First-principles data

When graphite (carbon) in P63/mmc, hexagonal (+2% (0001) biaxial strain) is calculated with LDA (remark: doubtful), the lowest q = 0 optical phonon frequency ν_opt (minus sign if imaginary) is 38.82 cm-1.

We ran r2SCAN on Ca4PBiO in I4mm (on the lattice of Ca4AsBiO) and found that its lowest q = 0 optical phonon frequency ν_opt (minus sign if imaginary) is 80.53 cm-1.

When 1T-HfSe2 in P-3m1 (+1.5% biaxial strain in the (0001) plane) is calculated with optB88-vdW, the lowest q = 0 optical phonon frequency ν_opt (minus sign if imaginary) is 89.19 cm-1.

We ran MACE-MPA-0 (machine-learned potential) on hexagonal La2O2S in P-3m1 (+1.5% biaxial strain in the (0001) plane) and found that its lowest q = 0 optical phonon frequency ν_opt (minus sign if imaginary) is 84.21 cm-1.

We ran PBE+D3(BJ) on Al2NP in R3m, rhombohedral (+2% (0001) biaxial strain) and found that its lowest q = 0 optical phonon frequency ν_opt (minus sign if imaginary) is 149.4 cm-1.

When PbZrO3 in Pm-3m (on the lattice of PbTiO3) is calculated with PBEsol, the lowest q = 0 optical phonon frequency ν_opt (minus sign if imaginary) is -218.4 cm-1.

When AlRuLa2O6 in P4/mmm, tetragonal is calculated with MACE-MPA-0 (machine-learned potential), the lowest q = 0 optical phonon frequency ν_opt (minus sign if imaginary) is 18.16 cm-1.

We ran PBE+D3(BJ) on ordered LaCl1.5I1.5 in Amm2, orthorhombic (ε_[100] = -1.5%, uniaxial) and found that its lowest q = 0 optical phonon frequency ν_opt (minus sign if imaginary) is 55.65 cm-1 and its mean clamped-ion dielectric constant is 5.128.